Simulation summary

## monoclinic HfO2 (P21/c), Ca on Hf's site next to interstitial H, net spin 1 μB at charge +2 and 0 μB at charge +1
hybrid DFT (HSE06) results
remark: the same atoms are lower as another defect; from an extrapolated curve; such values missed their lab check
relaxation energy (charge +2, from the geometry of charge +1): 1.03 eV
Huang Rhys factor (charge +2, from the geometry of charge +1): 33

## gallium(III) arsenide, Se-vacancy pair (SeAs–VAs), net spin 1 μB at charge +1 and 0 μB at charge 0
DD-r2SCAN results
remark: one charge is never the lowest (negative U); such values missed their lab check
relaxation energy (charge 0, from the geometry of charge +1): 0.36 eV

## hafnon (hafnium orthosilicate), La atom occupying a Hf lattice site (LaHf), net spin 1 μB at charge 0 and 0 μB at charge -1
hybrid DFT (HSE06) results
remark: from an extrapolated curve; such values missed their lab check
relaxation energy (charge -1, from the geometry of charge 0): 1.45 eV
Huang Rhys factor (charge -1, from the geometry of charge 0): 41

## wurtzite AlN (P63mc), O on N's site, net spin 1 μB at charge 0 and 0 μB at charge -1
HISS results
remark: one charge is never the lowest (negative U); such values missed their lab check
relaxation energy (charge 0, from the geometry of charge -1): 1.59 eV
relaxation energy (charge -1, from the geometry of charge 0): 1.53 eV

## anatase (titania), Co atom occupying a Ti lattice site (CoTi), net spin 3 μB at charge 0 and 4 μB at charge -1, in a metastable form at charge 0
DFT (r2SCAN) results
remark: the same atoms are lower as another defect; a lower electronic state was found; such values missed their lab check
relaxation energy (charge 0, from the geometry of charge -1): 0.90 eV
Huang Rhys factor (charge 0, from the geometry of charge -1): 18
effective phonon energy (charge 0, along the 0/-1 configuration coordinate): 41 meV
relaxation energy (charge -1, from the geometry of charge 0): 0.99 eV
Huang Rhys factor (charge -1, from the geometry of charge 0): 28
effective phonon energy (charge -1, along the 0/-1 configuration coordinate): 29 meV

## silicon, C-C pair (CSi–CSi), net spin 0 μB at charge 0 and 1 μB at charge -1
DFT (r2SCAN) results
remark: the spin is unsure; may be a broken-symmetry spin state; the pair isn't bound at some charges; such values missed their lab check
relaxation energy (charge 0, from the geometry of charge -1): 0.05 eV
Huang Rhys factor (charge 0, from the geometry of charge -1): 1.7
effective phonon energy (charge 0, along the 0/-1 configuration coordinate): 32 meV
relaxation energy (charge -1, from the geometry of charge 0): 0.05 eV
Huang Rhys factor (charge -1, from the geometry of charge 0): 1.7
effective phonon energy (charge -1, along the 0/-1 configuration coordinate): 32 meV

## calcium fluoride (Fm-3m), La atom occupying a Ca lattice site (LaCa), net spin 1 μB at charge 0 and 0 μB at charge -1, in a metastable form at charge 0
HISS results
remark: a lower electronic state was found; such values missed their lab check
relaxation energy (charge 0, from the geometry of charge -1): 1.34 eV
Huang Rhys factor (charge 0, from the geometry of charge -1): 34
effective phonon energy (charge 0, along the 0/-1 configuration coordinate): 32 meV
relaxation energy (charge -1, from the geometry of charge 0): 1.30 eV
Huang Rhys factor (charge -1, from the geometry of charge 0): 32
effective phonon energy (charge -1, along the 0/-1 configuration coordinate): 33 meV

## magnesia, Co atom occupying a Mg lattice site (CoMg), net spin 1 μB at charge +2 and 0 μB at charge +1
DD-r2SCAN results
remark: the spin is unsure; a lower electronic state was found; such values missed their lab check
relaxation energy (charge +2, from the geometry of charge +1): 0.91 eV
Huang Rhys factor (charge +2, from the geometry of charge +1): 12
effective phonon energy (charge +2, along the +2/+1 configuration coordinate): 67 meV
relaxation energy (charge +1, from the geometry of charge +2): 0.98 eV
Huang Rhys factor (charge +1, from the geometry of charge +2): 13
effective phonon energy (charge +1, along the +2/+1 configuration coordinate): 70 meV

## θ-aluminum oxide, Hf atom occupying an Al lattice site (HfAl), on the Al site with 6 O neighbours at a mean 1.93 Å, net spin 0 μB at charge +1 and 1 μB at charge 0
HISS results
remark: such values missed their lab check
relaxation energy (charge +1, from the geometry of charge 0): 1.64 eV
Huang Rhys factor (charge +1, from the geometry of charge 0): 36
effective phonon energy (charge +1, along the +1/0 configuration coordinate): 39 meV
relaxation energy (charge 0, from the geometry of charge +1): 1.33 eV
Huang Rhys factor (charge 0, from the geometry of charge +1): 29
effective phonon energy (charge 0, along the +1/0 configuration coordinate): 37 meV

## 4H-silicon carbide, Al-vacancy pair (AlSi–VSi), on the hexagonal site of Si and the quasi-cubic site of Si, net spin 3 μB at charge -2 and 2 μB at charge -3
DFT (r2SCAN) results
remark: the spin is unsure; the pair isn't bound at some charges; such values missed their lab check
relaxation energy (charge -2, from the geometry of charge -3): 0.31 eV
Huang Rhys factor (charge -2, from the geometry of charge -3): 4.5
effective phonon energy (charge -2, along the -2/-3 configuration coordinate): 59 meV
relaxation energy (charge -3, from the geometry of charge -2): 0.31 eV
Huang Rhys factor (charge -3, from the geometry of charge -2): 4.4
effective phonon energy (charge -3, along the -2/-3 configuration coordinate): 61 meV

## beta-silicon nitride, B-C pair (BSi–CN), on the N site with 3 Si neighbours at a mean 1.74 Å, net spin 1 μB at charge -1 and 0 μB at charge -2, in a metastable form at charge -1
hybrid DFT (HSE06) results
remark: the pair isn't bound at some charges; such values missed their lab check
relaxation energy (charge -1, from the geometry of charge -2): 0.81 eV
Huang Rhys factor (charge -1, from the geometry of charge -2): 10
effective phonon energy (charge -1, along the -1/-2 configuration coordinate): 71 meV
relaxation energy (charge -2, from the geometry of charge -1): 0.79 eV
Huang Rhys factor (charge -2, from the geometry of charge -1): 9.7
effective phonon energy (charge -2, along the -1/-2 configuration coordinate): 71 meV

## zinc(II) oxide, N-vacancy pair (NO–VZn), net spin 2 μB at charge +1 and 1 μB at charge 0, in a metastable form at charge +1
DD-r2SCAN results
remark: one charge is never the lowest (negative U); from an extrapolated curve; such values missed their lab check
relaxation energy (charge 0, from the geometry of charge +1): 1.57 eV
Huang Rhys factor (charge 0, from the geometry of charge +1): 43

## zinc-blende AlAs (F-43m), vacancy of Al, net spin 3 μB at charge 0 and 2 μB at charge -1
DFT (r2SCAN) results
remark: the spin is unsure; such values missed their lab check
relaxation energy (charge 0, from the geometry of charge -1): 0.21 eV
Huang Rhys factor (charge 0, from the geometry of charge -1): 15
effective phonon energy (charge 0, along the 0/-1 configuration coordinate): 12 meV
relaxation energy (charge -1, from the geometry of charge 0): 0.19 eV
Huang Rhys factor (charge -1, from the geometry of charge 0): 12
effective phonon energy (charge -1, along the 0/-1 configuration coordinate): 14 meV

## indium(III) phosphide, Pd atom occupying an In lattice site (PdIn), net spin 2 μB at charge -1 and 1 μB at charge -2
DFT (r2SCAN) results
remark: the spin is unsure; one charge would lose its carrier to a band; such values missed their lab check
relaxation energy (charge -1, from the geometry of charge -2): 0.16 eV
Huang Rhys factor (charge -1, from the geometry of charge -2): 12
effective phonon energy (charge -1, along the -1/-2 configuration coordinate): 11 meV
relaxation energy (charge -2, from the geometry of charge -1): 0.15 eV
Huang Rhys factor (charge -2, from the geometry of charge -1): 11
effective phonon energy (charge -2, along the -1/-2 configuration coordinate): 11 meV

## hexagonal lanthana (P-3m1), Ni atom occupying a La lattice site (NiLa), net spin 4 μB at charge +1 and 3 μB at charge 0
hybrid DFT (HSE06) results
remark: the same atoms are lower as another defect; from an extrapolated curve; such values missed their lab check
relaxation energy (charge +1, from the geometry of charge 0): 0.97 eV
Huang Rhys factor (charge +1, from the geometry of charge 0): 36

## zinc-blende boron nitride, Cr atom occupying a B lattice site (CrB), net spin 3 μB at charge 0 and 4 μB at charge -1
DFT (r2SCAN) results
remark: such values missed their lab check
relaxation energy (charge 0, from the geometry of charge -1): 0.52 eV
Huang Rhys factor (charge 0, from the geometry of charge -1): 6.9
effective phonon energy (charge 0, along the 0/-1 configuration coordinate): 61 meV
relaxation energy (charge -1, from the geometry of charge 0): 0.50 eV
Huang Rhys factor (charge -1, from the geometry of charge 0): 6.6
effective phonon energy (charge -1, along the 0/-1 configuration coordinate): 62 meV